Within ωB97M-V//r²SCAN+rVV10, atomic N adsorbed on AlN(10-10), with one F on each top Al and one H on each top N (coverage 1.08 per nm²) (remark: not checked against measurements; a bond of the surface opens) is found to have an adsorption energy (negative if bound) of -1.78 eV and an adsorption energy (against half a free N2 molecule) of 3.23 eV.

Within RPBE//rev-vdW-DF2, Ru/Si-terminated CsCl-type RuSi(110) precovered with 14.4 Si per nm², with H₂ adsorbed (in-plane cell area 0.97 nm²) (remark: the same calculation in rev-vdW-DF2 missed its lab check on clean surfaces) is found to have an adsorption energy (negative if bound) of 0.01 eV.

AlH3(N(CH3)3) adsorbed on Al/Co-terminated CoAl(110) precovered with 17.6 Co per nm² (in-plane cell area 0.91 nm²) was studied in rev-vdW-DF2 (remark: this method missed its lab check on clean surfaces; an adsorbed state may be short-lived; it may split as it lands), where its adsorption energy (negative if bound) equals -2.93 eV and its change in adsorption energy from the clean surface (positive if weaker) equals 0.51 eV.

O₃ on the bare surface of amorphous Al₂O₃ (undissociated, 0.90 molecules/nm²) was studied in HSE06-D3//r²SCAN+rVV10 (remark: not checked against measurements; one small patch, and a learned potential made the glass), where its adsorption energy (negative if bound) equals -0.91 eV.

Mo(CO)6 adsorbed on amorphous HfO2 with 6.7 F per nm² (coverage 0.84 per nm², intact) was studied in RPA@PBEsol//r²SCAN+rVV10 (remark: not checked against measurements; one small patch, and a learned potential made the glass; the surface is metastable, as it has a lower form), where its adsorption energy (negative if bound) equals -0.83 eV.

Within RPBE//rev-vdW-DF2, MoH2Cp2 adsorbed on Mo(321) precovered with 10.8 O per nm² (in-plane cell area 1.67 nm²) (remark: the same calculation in rev-vdW-DF2 missed its lab check on clean surfaces; an adsorbate's ring lies on the surface, and has nearly left its metal; an adsorbed state may be short-lived; it may split as it lands) is found to have an adsorption energy (negative if bound) of 1.12 eV and a change in adsorption energy from the clean surface (positive if weaker) of 3.33 eV.

Al(C2H5)3 adsorbed on Al/Rh-terminated RhAl(110) precovered with 5.9 Cl per nm² (1.01 nm² cell) was studied in rev-vdW-DF2 (remark: this method missed its lab check on clean surfaces; the layer rearranges into a higher form than its reference, and a lower one may exist; it may split as it lands), where its adsorption energy (negative if bound) equals -1.06 eV.

GaMe3 adsorbed on GaAs(110), with one OH on each top Ga and one H on each top As (undissociated, 0.74 molecules/nm²) was studied in HSE06-D3//r²SCAN+rVV10 (remark: not checked against measurements; the surface is metastable, as it has a lower form; at best metastable, as a reacted form is lower in r2SCAN+rVV10), where its adsorption energy (negative if bound) equals -1.10 eV.

HNMe2 adsorbed on hydroxylated monoclinic ZrO2(001), with 7.5 bridging OH per nm² (undissociated, 0.93 molecules/nm²) was studied in RPBE-D3//r²SCAN+rVV10 (remark: not checked against measurements), where its adsorption energy (negative if bound) equals -0.90 eV.

Rh(Me-amd)(CO)2 adsorbed on Rh(111) precovered with 11.4 Al per nm² (1.57 nm² cell, Me-amd: N,N'-dimethylacetamidinate) was studied in RPBE//rev-vdW-DF2 (remark: the same calculation in rev-vdW-DF2 missed its lab check on clean surfaces; the surface itself rearranges; the layer rearranges into a higher form than its reference, and a lower one may exist; an adsorbed state may be short-lived; it may split as it lands; the layer has a lower arrangement that the search missed; the search may have missed a lower arrangement of the layer), where its adsorption energy (negative if bound) equals -1.77 eV.

H₂ on Al/Cu-terminated θ-CuAl₂(101) was studied in rev-vdW-DF2 (remark: this method missed its lab check), where its adsorption energy (negative if bound) equals -0.04 eV.

Within HSE06-D3//r²SCAN+rVV10, Hf(NMe2)4 adsorbed on bare tetragonal SrTiO3(001), SrO-ended (undissociated, 0.83 molecules/nm²) (remark: not checked against measurements; the real surface's reconstruction is left out) is found to have an adsorption energy (negative if bound) of -3.45 eV.